Calculated properties

Task: estimate the r2SCAN+rVV10, from the elastic constants result for Mg8O7(OH)2 (C2/m).
Answer: longitudinal sound speed of a polycrystal 9.02 km/s, shear sound speed of a polycrystal 5.41 km/s and Debye temperature from the elastic constants 857 K

Task: estimate the PBEsol, from the elastic constants result for L12 Co3Ti (Pm-3m).
Answer: longitudinal sound speed of a polycrystal 6.75 km/s, shear sound speed of a polycrystal 3.66 km/s and Debye temperature from the elastic constants 538 K

Task: estimate the r2SCAN, from the elastic constants result for BeNiHf (Pnma).
Answer: longitudinal sound speed of a polycrystal 4.91 km/s, shear sound speed of a polycrystal 2.63 km/s and Debye temperature from the elastic constants 368 K

Q: What does PBEsol, from the elastic constants give for BeCo2Fe (Fm-3m)?
A: The longitudinal sound speed of a polycrystal is 6.92 km/s, the shear sound speed of a polycrystal is 3.84 km/s and the Debye temperature from the elastic constants is 588 K.

Task: estimate the r2SCAN, from the elastic constants result for BaZnAs2 (Imm2).
Answer: longitudinal sound speed of a polycrystal 3.96 km/s, shear sound speed of a polycrystal 2.31 km/s and Debye temperature from the elastic constants 258 K

Q: What does r2SCAN+rVV10, from the elastic constants give for LaAuSn (F-43m)?
A: The longitudinal sound speed of a polycrystal is 3.66 km/s, the shear sound speed of a polycrystal is 1.88 km/s and the Debye temperature from the elastic constants is 206 K.

Q: What does r2SCAN, from the elastic constants give for Al2CuPN4 (I-42m)?
A: The longitudinal sound speed of a polycrystal is 9.42 km/s, the shear sound speed of a polycrystal is 5.29 km/s and the Debye temperature from the elastic constants is 806 K.

Q: What does r2SCAN, from the elastic constants give for MoBO4 (I41/amd)?
A: The longitudinal sound speed of a polycrystal is 9.06 km/s, the shear sound speed of a polycrystal is 5.00 km/s and the Debye temperature from the elastic constants is 778 K.

Task: estimate the r2SCAN, from the elastic constants result for CoNa2O3 (Cmcm).
Answer: longitudinal sound speed of a polycrystal 5.58 km/s, shear sound speed of a polycrystal 2.95 km/s and Debye temperature from the elastic constants 387 K

Q: What does r2SCAN, from the elastic constants give for calcite-type AlBO3?
A: The longitudinal sound speed of a polycrystal is 10.94 km/s, the shear sound speed of a polycrystal is 6.52 km/s and the Debye temperature from the elastic constants is 1067 K.

Task: estimate the r2SCAN, from the elastic constants result for K3Bi2O2F5 (I4/mmm).
Answer: longitudinal sound speed of a polycrystal 3.96 km/s, shear sound speed of a polycrystal 2.10 km/s and Debye temperature from the elastic constants 263 K

Q: What does PBEsol, from the elastic constants give for gamma′-Co3Ta?
A: The longitudinal sound speed of a polycrystal is 6.11 km/s, the shear sound speed of a polycrystal is 3.46 km/s and the Debye temperature from the elastic constants is 504 K.

Task: estimate the r2SCAN+rVV10, from the elastic constants result for SnPbCs2I6 (Fm-3m).
Answer: longitudinal sound speed of a polycrystal 2.57 km/s, shear sound speed of a polycrystal 1.40 km/s and Debye temperature from the elastic constants 121 K

Q: What does r2SCAN+rVV10, from the elastic constants give for tetragonal SnPbF4?
A: The longitudinal sound speed of a polycrystal is 2.79 km/s, the shear sound speed of a polycrystal is 1.37 km/s and the Debye temperature from the elastic constants is 160 K.

Task: estimate the r2SCAN, from the elastic constants result for TlSe-type InTlS2 (I4/mcm).
Answer: longitudinal sound speed of a polycrystal 2.73 km/s, shear sound speed of a polycrystal 1.46 km/s and Debye temperature from the elastic constants 158 K

Task: estimate the r2SCAN, from the elastic constants result for AgAsO3 (R-3).
Answer: longitudinal sound speed of a polycrystal 5.14 km/s, shear sound speed of a polycrystal 2.23 km/s and Debye temperature from the elastic constants 288 K

Task: estimate the PBEsol, from the elastic constants result for AcLaF6 (P21/m).
Answer: longitudinal sound speed of a polycrystal 4.52 km/s, shear sound speed of a polycrystal 2.38 km/s and Debye temperature from the elastic constants 319 K

Q: What does PBEsol, from the elastic constants give for Li3Sc3Nb2C4 (R-3m)?
A: The longitudinal sound speed of a polycrystal is 5.39 km/s, the shear sound speed of a polycrystal is 3.24 km/s and the Debye temperature from the elastic constants is 351 K.

Task: estimate the r2SCAN, from the elastic constants result for AlLaSrO4 (I4mm).
Answer: longitudinal sound speed of a polycrystal 6.88 km/s, shear sound speed of a polycrystal 3.89 km/s and Debye temperature from the elastic constants 552 K

Q: What does r2SCAN+rVV10, from the elastic constants give for Sn2InCsTe6 (P1)?
A: The longitudinal sound speed of a polycrystal is 2.34 km/s, the shear sound speed of a polycrystal is 1.31 km/s and the Debye temperature from the elastic constants is 125 K.

Task: estimate the r2SCAN, from the elastic constants result for Zr3O4S2 (I4/mmm).
Answer: longitudinal sound speed of a polycrystal 7.65 km/s, shear sound speed of a polycrystal 4.25 km/s and Debye temperature from the elastic constants 599 K

Q: What does r2SCAN, from the elastic constants give for cubic SnCa2?
A: The longitudinal sound speed of a polycrystal is 4.57 km/s, the shear sound speed of a polycrystal is 2.75 km/s and the Debye temperature from the elastic constants is 274 K.

Task: estimate the r2SCAN, from the elastic constants result for GaLiH4 (I41/amd).
Answer: longitudinal sound speed of a polycrystal 4.00 km/s, shear sound speed of a polycrystal 2.23 km/s and Debye temperature from the elastic constants 331 K

Q: What does PBE, from the elastic constants give for UOs2Si2 (I4/mmm)?
A: The longitudinal sound speed of a polycrystal is 4.79 km/s, the shear sound speed of a polycrystal is 2.56 km/s and the Debye temperature from the elastic constants is 332 K.

Task: estimate the r2SCAN+rVV10, from the elastic constants result for CuGaSiSe4 (I-4).
Answer: longitudinal sound speed of a polycrystal 4.29 km/s, shear sound speed of a polycrystal 2.49 km/s and Debye temperature from the elastic constants 289 K

Q: What does r2SCAN, from the elastic constants give for ZrSrSiO5 (C2/c)?
A: The longitudinal sound speed of a polycrystal is 6.62 km/s, the shear sound speed of a polycrystal is 3.56 km/s and the Debye temperature from the elastic constants is 481 K.

Q: What does r2SCAN, from the elastic constants give for NpF5 (I4/m)?
A: The longitudinal sound speed of a polycrystal is 2.61 km/s, the shear sound speed of a polycrystal is 1.54 km/s and the Debye temperature from the elastic constants is 152 K.

Task: estimate the r2SCAN, from the elastic constants result for ordered EuBeAs0.5P0.5 (P-6m2).
Answer: longitudinal sound speed of a polycrystal 4.97 km/s, shear sound speed of a polycrystal 3.15 km/s and Debye temperature from the elastic constants 387 K

Task: estimate the r2SCAN, from the elastic constants result for CuBiBaS3 (P4/nmm).
Answer: longitudinal sound speed of a polycrystal 3.79 km/s, shear sound speed of a polycrystal 1.95 km/s and Debye temperature from the elastic constants 217 K

Q: What does PBEsol, from the elastic constants give for Pt2V (Cmcm)?
A: The longitudinal sound speed of a polycrystal is 5.03 km/s, the shear sound speed of a polycrystal is 2.62 km/s and the Debye temperature from the elastic constants is 359 K.

Task: estimate the r2SCAN, from the elastic constants result for EuYbPCl (R-3m).
Answer: longitudinal sound speed of a polycrystal 3.46 km/s, shear sound speed of a polycrystal 2.14 km/s and Debye temperature from the elastic constants 239 K

Task: estimate the r2SCAN+rVV10, from the elastic constants result for AlO3H3 (R3c).
Answer: longitudinal sound speed of a polycrystal 7.08 km/s, shear sound speed of a polycrystal 3.46 km/s and Debye temperature from the elastic constants 492 K